First-principles data

[r²SCAN with spin-orbit coupling, by independent particles and with the shift to HSE06's gap, where absorption reaches 1 per μm] Ba7Be2O6Te3 in R-3m, rhombohedral, gap: HSE06, wavelength: 589, thickness: 500 (remark: by direct transitions alone, 0.18 eV above the indirect gap): photon energy at which absorption reaches 1 per μm with spin-orbit coupling = 3.37 eV